Calculated properties

When the reaction Si-O + HBr → Si-Br + H-O of one molecule with one Si-O bond in organosilicate glass (SiCOH) with one methyl group to each Si (modelled as Si22C22O33H66) (at one 1.63 Å bond picked as typical, with the attacked Si bonded to 3 O and 1 C, and the leaving O to 2 Si at an angle of 130° to the bond) is calculated with transition-state theory on r²SCAN+rVV10 (remark: not checked against measurements; the glass is a bond-switching model; may be several orders of magnitude too high; rough, as the saddle's unstable mode wasn't resolved; no tunnelling or back reaction), the log10 of the first-order rate constant in s⁻¹ at 25 °C for a molecule adjacent to the bond is -14.0 and the log₁₀ k_eff (effective rate per bond in s⁻¹, equilibrium with 1 bar gas, 25 °C) is -16.7.
We ran GGA-PBEsol on (Y,Ti):ZrO2, tetragonal P42/nmc, 6.25% Y plus 3.12% Ti cation-site substitution with compensating vacancies on 1.56% of O sites (unstressed, disorder represented by a single Zr29Y2TiO63 quasirandom cell) (remark: not checked against measurements) and found that its direction-averaged optical permittivity is 5.53.